First-principles data

| Compound | System | Functional | Shortest bond from the adsorbed In to the surface's P [Å] | Shortest bond from the adsorbed In to the surface's In [Å] | Shortest bond from the adsorbed Cl to the surface's In [Å] |
|---|---|---|---|---|---|
| pristine InP(110) | reaction InCl(g) → InCl* (adsorption of a growth species), 1.47 nm² cell | r2SCAN+rVV10 | 2.71 | 3.09 | 2.59 |